Calculated properties

| crystal | functional | remark | energy of the sextet relative to the quartet [kJ/mol] |
|---|---|---|---|
| gaseous FeBr | r2SCAN-D4//PBE0-D3(BJ) | a ground state's spin is unsure | -7.4 |